Calculated properties

With HSE06, we obtain for a phosphorus-on-nitrogen substitution (PN) (next to 3 Hf and 3 Sc) in Sc<sub>4</sub>Hf<sub>3</sub>TaN<sub>8</sub> in R-3m (1 out of 16) a substitution energy of 3.8 eV.
Calculations on a tin-on-magnesium substitution (SnMg) in antifluorite magnesium germanide in Fm-3m (1 out of 32) with PBEsol yield a substitution energy of 1.3 eV.
With MACE-MPA-0+D3(BJ) (machine-learned potential), we obtain for a sodium-on-indium substitution (NaIn) in InSb (indium(III) antimonide) (1 out of 16) a substitution energy of 0.4 eV.
With PBEsol, we obtain for Ta substituting for Ti in Ti3AlC in Pm-3m (1 in 24) a substitution energy of 0.7 eV.
Calculations on Hf substituting for Zr in Y4ZrSi3 in P-31m (1 in 4) with HSE06 (remark: doubtful: it includes the strain energy of another functional's geometry) yield a substitution energy of 0.2 eV.
With r2SCAN, we obtain for Al substituting for Zn in stannite Cu2ZnGeSe4 in I-42m (1 in 4) a substitution energy of 0.1 eV.
With PBEsol, we obtain for a ruthenium-on-titanium substitution (RuTi) (next to 4 C and 2 N) in HfTi<sub>3</sub>C<sub>2</sub>N<sub>2</sub> in P4/mmm (1 out of 12) a substitution energy of 4.0 eV.
Calculations on an aluminum-on-nickel substitution (AlNi) in Mn<sub>3</sub>Ni in Fmmm (1 out of 8) with PBEsol (remark: doubtful) yield a substitution energy of -0.1 eV.
Calculations on Cl substituting for Se in RbFeSe2 in C2/c (1 in 16) with r2SCAN yield a substitution energy of -0.6 eV.
Calculations on a platinum-on-tantalum substitution (PtTa) in A15 Ta<sub>3</sub>Au (1 out of 24) with OFR2 (remark: doubtful: it includes the strain energy of another functional's geometry) yield a substitution energy of -0.9 eV.
Calculations on Bi substituting for Sb in K2Pb2AsSb in P3m1 (1 in 4) with r2SCAN yield a substitution energy of 0.3 eV.
Calculations on a selenium-on-tellurium substitution (SeTe) in Zr<sub>3</sub>Te in P4/mmm (1 out of 8) with PET-MAD-S 1.6 (machine-learned potential) yield a substitution energy of -0.2 eV.